Simulation summary

Within r²SCAN on HSE06 geometries, an interstitial H atom paired with Hf incorporated on the Al sublattice (H<sub>i</sub>–Hf<sub>Al</sub>) in θ-Al<sub>2</sub>O<sub>3</sub> [C2/m] (charge +1, spin 1/2, on the Al site with 6 O at a mean 1.93 Å, about Cs symmetry, nucleus: Hf with 6 O at 2.02 to 2.22 Å and 1 H at 2.48 Å, part of the defect, 2.48 Å from the atom with the most spin) (remark: hardly checked against measurements for such a metal; this charge is never the stable one; the orbital term is left out, and may be large; the isotropic part lacks core polarization) is found to have an A<sub>iso</sub>(¹⁷⁷Hf) of 114 MHz and an axial part (A∥ − A<sub>iso</sub>)/2 of the ¹⁷⁷Hf hyperfine tensor of 6.42 MHz.

Within transition-state theory with Eckart tunneling on PW6B95-D3(BJ)//ωB97X-D3(BJ), ZrCl<sub>4</sub> + Si<sub>2</sub>Cl<sub>6</sub> → Zr(SiCl<sub>3</sub>)Cl<sub>3</sub> + SiCl<sub>4</sub> (silylation, gas phase) (remark: not checked against measurements) is found to have a log10 rate constant (cm3 molecule-1 s-1, 100 °C, high-P limit) of -37.5, a log10 rate constant (cm3 molecule-1 s-1, 200 °C, high-P limit) of -32.8, a log10 rate constant (cm3 molecule-1 s-1, 300 °C, high-P limit) of -29.7 and a log10 rate constant (cm3 molecule-1 s-1, 400 °C, high-P limit) of -27.5.

Within rev-vdW-DF2, an adsorbed iridium cluster of 4 atoms on clean monoclinic ZrO<sub>2</sub>(-111) (no chemical reaction with the support) (remark: the same calculation in r2SCAN+rVV10 missed its lab check) is found to have a total energy difference, heaped or upright configuration minus flat-lying configuration of -0.30 eV.

the reaction Si2H6* → SiH3SiH2* + H* on Ni/Si-terminated NiSi(111) precovered with 1.3 iPr-amd per nm² (1.54 nm² cell, iPr-amd: N,N'-diisopropylacetamidinate) was studied in harmonic transition-state theory on r²SCAN+rVV10//rev-vdW-DF2 (remark: the same calculation in rev-vdW-DF2 missed its lab check on clean surfaces' barriers; the layer rearranges into a higher form than its reference, and a lower one may exist; the barrier may be far too high, as the top wasn't joined to the reactant; no saddle, as the path falls straight to the products), where its log10(k<sub>rev</sub>/s⁻¹) at 300 °C, per site at unit coverages equals -1.0.